DFT results

crystal, symmetry, system, method, remark, result
TiCuNa2S4, "P-6m2, #187", "Ta_Ti, 1 of 4 replaced", PET-MAD-S 1.6 (machine-learned potential), -, energy of substitution 0.43 eV
CsCl-type AgSc, -, "(110) surface plane, 12.0 Å slab", MACE-MPA-0 (machine-learned potential), -, surface energy γ 1.06 J m-2
TiSi2O6, "C2, #5", "P_O (site 3 of 3), 16.7% P doping", HSE03, -, calculated HOMO-LUMO energy gap ΔE_HL 1.729 eV; total spin magnetic moment of the cell 1 Bohr magnetons; max. atomic spin moment m_s 0.372 Bohr magnetons
TiNbSr2O6, "P4/mmm, #123", "neutral V_O (next to 2 Ti), supercell size: 30 atoms, reference: pure elements", LAK, doubtful: it includes the strain energy of another functional's geometry, E_f 6.51 eV